DFT results

r2SCAN run on powellite (CaMoO4), Ru(Mo) center, on 1 of 4 sublattice sites finished: net magnetic moment of the simulation cell (spin only) = 2 μB, highest spin moment of any atom = 1.116 μB
r2SCAN run on MnTe4 (space group P4/mcc, No. 124) (remark: not the ground state; doubtful: it relaxed to a cell whose proportions differ from the given one's by over 8%) finished: theoretical band gap = 0.00 eV
WC run on Ni2AuCu(110) slab (space group P4mm, No. 99), slab thickness = 7.7 Å (remark: doubtful: it includes the strain energy of another functional's geometry) finished: surface energy γ = 2.13 J m-2
r2SCAN+D3(BJ)-ATM run on β-BiTaO4, Zr(Bi) center (site 2 of 2), on 1 of 4 sublattice sites finished: substitutional energy = -4.23 eV
PBEsol run on RhCu3Ga3(0001) slab (space group P63/m, No. 176), slab thickness = 10.3 Å finished: theoretical band gap = 0.00 eV
r2SCAN run on beta-WB (space group Cmcm) finished: DOS within ~0.4 eV of EF = 0.364 states/eV per atom
PET-OMAD-S (machine-learned potential) run on CaRu2Ga3 (space group Cmcm), (110) surface, 6.0 Å film finished: surface energy γ = 1.37 J m-2
r2SCAN+rVV10 run on NbMo2Se4Te2, Cr substituting for Mo (next to 6 Se) in a sheet, 1 in 6 (remark: doubtful: the cells may differ in a second way, such as a distortion that only some of them made, so their differences needn't come from the stated change) finished: DOS within ~0.4 eV of EF = 0.473 states/eV per atom
PBEsol run on Y4Rh2Au, (10-11) film, about 12 Å thick (on the ordered crystal's own axes), with Lu for the outermost Y finished: mean nearest-neighbor separation = 2.795 angstrom, z_max − z_min of the atomic positions = 11.10 angstrom, minimum distance d_min from a substitution site to any atom in the rest of the slab = 2.710 angstrom
PBEsol run on Mg4Co (space group C2/c, No. 15) finished: DOS within ~0.4 eV of EF = 0.575 states/eV per atom, electron spin polarization in an energy window around EF = -32.38 %, highest spin moment of any atom = 1.016 μB
r2SCAN run on IrPt8 (space group I4/mmm, No. 139) finished: DOS within ~0.2 eV of EF = 1.718 states/eV per atom
r2SCAN run on alpha-Rb2Te(010) slab (space group Pnma, No. 62), slab thickness = 5.5 Å finished: theoretical band gap = 1.81 eV [expt.: bulk Rb2Te (phase not stated): band gap = 3.3 eV]
PBEsol run on SrPd2Sb (space group Pnma) finished: DOS within ~0.4 eV of EF = 0.329 states/eV per atom
PBEsol run on RuCo2Ni2Al5 (space group Amm2, No. 38) finished: volume per atom = 11.9 Å³/atom
LDA run on Ti3Nb2Al2 (space group R-3m, No. 166), neutral Va(Nb) center, supercell of 28 atoms finished: DOS within ~0.4 eV of EF = 1.099 states/eV per atom
PBEsol run on LiLuC2O6 (space group R-3, No. 148), Zn(Li) center, on 1 of 4 sublattice sites finished: substitutional energy = 4.60 eV
LC-ωPBE run on Ga2Al4P3Sb3 (space group P-4m2, No. 115) (remark: doubtful: the k-mesh, or the interpolation on it, may be too coarse) finished: theoretical largest eigenvalue gap in the neighborhood of the Fermi level = 5.645 eV, theoretical HOMO-LUMO energy gap ΔEHL = 5.645 eV
PBEsol run on Ba2Cd(110) slab (space group I4/mmm, No. 139), slab thickness = 8.9 Å finished: theoretical band gap = 0.00 eV
r2SCAN run on SrAuO2 (space group C2/m, No. 12) finished: length of lattice vector a = 7.089 angstrom, b-axis lattice constant = 9.853 angstrom, lattice constant c = 3.623 angstrom
PBEsol+D3(BJ) run on Ga3AlBAs5(010) slab (space group Cm, No. 8), slab thickness = 3.9 Å (remark: doubtful: it includes the strain energy of another functional's geometry) finished: surface energy γ = 0.86 J m-2
PET-OMat-S (machine-learned potential) run on MgZn2Te3 (space group Cmc21, No. 36) finished: volume per atom = 31.2 Å³/atom
rMS-RPBEl run on VSiC2 (space group P3m1, No. 156), Bi(Si) center (site 2 of 3), on 1 of 12 sublattice sites finished: DOS within ~0.4 eV of EF = 0.341 states/eV per atom
r2SCAN run on AgAs2 (space group P21/c), (001) surface, 3.9 Å film finished: work function = 5.08 eV
LDA run on Al7P6Sb (space group R3) finished: theoretical largest eigenvalue gap in the neighborhood of the Fermi level = 1.370 eV, theoretical HOMO-LUMO energy gap ΔEHL = 1.370 eV